Compound; Symmetry; Functional; Bulk modulus [GPa]; observed
Ca1 Ga6 La2; P6/mmm; DFT-r2SCAN; 66; -
Ba1 Rh2 Sb2; Pnma; r2SCAN+rVV10; 66; -
MgGa2SiP4; I-42m; DFT-r2SCAN; 83; -
N4 Pa3 Y1; P4/nmm; DFT-r2SCAN; 215; -
Hf4Zr8C8S5; Pm; DFT-r2SCAN; 168; -
As1 Ta2 W2; Imm2; DFT-r2SCAN; 234; -
Ba10 Cu2 Nb15 O50 Rb3; Pm; DFT-r2SCAN; 83; -
C1 Ga2 Mn3; P4_132; DFT-r2SCAN; 129; -
O16 Ru4 Sr3; P-4; DFT-r2SCAN; 42; -
Co1 Pd1 Ru1; R-3m; DFT-r2SCAN; 231; -
Si3AsH6; P-3; DFT-r2SCAN; 3; -
Cs1 Lu4 O8 Rb3; R-3m; DFT-r2SCAN; 94; -
fluorite-type magnesium fluoride; -; DFT-r2SCAN; 120; MgF2 (rutile, P42/mnm): bulk modulus 100.13 GPa (single crystal, 293 K, isothermal, Hill average from single-crystal constants, ultrasonic pulse)
Cd5 In9 Ni21 Sb7; P-6; DFT-r2SCAN; 113; -
Ir2 Mg1 O6; P321; DFT-r2SCAN; 229; -
C4 Hf3 Ta1; R-3m; DFT-r2SCAN; 269; -
Cd1 Pd2 Te6; C2/m; r2SCAN+rVV10; 59; -
C1 Nb1 Ta1; Pmc2_1; DFT-r2SCAN; 256; -
Au1 Ca2 Si3; P6/mmm; DFT-r2SCAN; 76; -
La2Zr2O5SeS; Cmcm; DFT-r2SCAN; 118; -
Ca2 Ge3 Mg2 O12 Th1; I-42d; DFT-r2SCAN; 135; -
Hf6 N3 Zn1; P2_1/m; DFT-r2SCAN; 167; -
S1 Se1 Si1 Sn1; P2_1/m; r2SCAN+rVV10; 28; -
Ba1 Bi2 Pd1 Rh1; P2_1/m; r2SCAN+rVV10; 81; -
Ag7 Au11 In2; P-3m1; DFT-r2SCAN; 126; -
Mo2N; Cmcm; DFT-r2SCAN; 324; Mo2N (phase not stated): bulk modulus 301 GPa
Na1 O5 Si1 Ta1; C2/c; DFT-r2SCAN; 105; -
Ga2 Mg1 N2; R-3m; DFT-r2SCAN; 150; -
Al1 Fe2 Ni3; C2/m; DFT-r2SCAN; 183; -
Ag7 Cu1 Ga7 Mn1 O8 S8; P1; DFT-r2SCAN; 38; -
Ga1 S12 Se6 Ta1 W8; P6_3/mmc; r2SCAN+rVV10; 42; -
orthorhombic ruthenium sesquisilicide; -; r2SCAN+rVV10; 221; -